* α-cristobalite SiO₂(101) slab with single (Q3) silanols at a coverage of 4.9 nm⁻², C atom (in C4H11O2Si; bonded to 2 H, O and C; one of 2 alike) of the adsorbed product of the step O-Si(OEt)3* → O-SiH(OEt)2* + MeCH=O (earlier: Si(OEt)4 binds at O-H and loses OEt as EtOH), surface coverage 0.61 nm⁻²: HSE06 ΔSCF on r²SCAN+rVV10 geometries (remark: its lab check passed, but had no case like this; the product may have lower forms) BE(C 1s) relative to E_vac of the surface prior to adsorption (single-line experimental calibration) 292.42 eV